Simulation summary

cubic GaNi4Ge3 (Im-3m, No. 229)
functional: r2SCAN+rVV10
enthalpy of formation: -0.09 eV atom⁻¹

Sn3Pb5 (P-43m)
functional: DFT-r2SCAN
enthalpy of formation: 0.13 eV atom⁻¹

orthorhombic CaBa3Te4 (Cmmm, No. 65)
functional: DFT-PBEsol
enthalpy of formation: -1.70 eV atom⁻¹

tetragonal Ga2Ir2Sc (I4/mmm, No. 139)
functional: MACE-MPA-0 (machine-learned potential)
enthalpy of formation: -0.56 eV atom⁻¹

orthorhombic Ge2As2O (Cmc2_1, No. 36)
functional: SevenNet-l3i5 (machine-learned potential)
enthalpy of formation: -0.35 eV atom⁻¹

monoclinic Sn4CO (P2/m, No. 10)
functional: DFT-PBEsol
enthalpy of formation: 0.10 eV atom⁻¹

1T-GeTe2 (P-3m1)
functional: DFT (LDA)
enthalpy of formation: -0.01 eV atom⁻¹

tetragonal Ni2LaP2 (I4/mmm, No. 139)
functional: BEEF-vdW
enthalpy of formation: -0.98 eV atom⁻¹

rhombohedral BiTlS2 (R3m, No. 160)
functional: DFT-r2SCAN
enthalpy of formation: -0.48 eV atom⁻¹

tetragonal FeMn2V3 (P4/mmm, No. 123)
functional: DFT-r2SCAN
remark: doubtful
enthalpy of formation: -0.18 eV atom⁻¹

tetragonal Ag2CaGeSi (I4mm, No. 107)
functional: DFT-r2SCAN
enthalpy of formation: -0.31 eV atom⁻¹

cubic PtZnSb (F-43m, No. 216)
functional: DFT (LDA)
enthalpy of formation: -0.32 eV atom⁻¹

trigonal MgLiKTe2 (P3m1, No. 156)
functional: DFT-PBEsol
enthalpy of formation: -1.00 eV atom⁻¹

tetragonal PdTaTiHf (P4mm, No. 99)
functional: SOGGA11
enthalpy of formation: -0.33 eV atom⁻¹

H4SnP2F2 (C2/m)
functional: RPA@r2SCAN
enthalpy of formation: -0.65 eV atom⁻¹

TiTaCu2 (P2/m)
functional: DFT-HSE06
enthalpy of formation: 0.26 eV atom⁻¹

Rh3As2 (P-3m1)
functional: DFT (LDA)
enthalpy of formation: -0.30 eV atom⁻¹

stannite SnZnAg2Te4
functional: DFT (LDA)
remark: doubtful: it includes the strain energy of another functional's geometry
enthalpy of formation: -0.11 eV atom⁻¹

triclinic Mn2AsPSe8 (P-1, No. 2)
functional: DFT (LDA)
enthalpy of formation: -0.27 eV atom⁻¹

monoclinic GaYSc2N4 (C2/m, No. 12)
functional: DFT-HSE06
enthalpy of formation: -1.42 eV atom⁻¹

InGa3BP5 (R3m)
functional: DFT (LDA)
remark: doubtful: it includes the strain energy of another functional's geometry
enthalpy of formation: -0.18 eV atom⁻¹

monoclinic V2PdO6 (C2/m, No. 12)
functional: DFT-PBEsol
enthalpy of formation: -1.94 eV atom⁻¹

InBNP (P3m1)
functional: DFT-r2SCAN
enthalpy of formation: -0.26 eV atom⁻¹

orthorhombic In2TeMoO8 (Cmmm, No. 65)
functional: DFT (LDA)
remark: doubtful: it includes the strain energy of another functional's geometry
enthalpy of formation: -1.88 eV atom⁻¹